DFT results

4H-SiC (space group P63mc), Sn on C's site, 4H polytype, hexagonal (h) C site, neutral, 1e20 defects/cm³ | HSE06 (partly with r2SCAN force constants) + T-matrix and Boltzmann transport (remark: the same calculation in r2SCAN missed its lab check; from a small supercell, whose images affect the defect strongly) | mean phonon-defect scattering rate (2 THz): 2.0 ns⁻¹ | mean phonon-defect scattering rate (3 THz): 31 ns⁻¹ | mean phonon-defect scattering rate (4 THz): 760 ns⁻¹ | mean phonon-defect scattering rate (6 THz): 68 ns⁻¹ | mean phonon-defect scattering rate (8 THz): 130 ns⁻¹ | mean phonon-defect scattering rate (12 THz): 120 ns⁻¹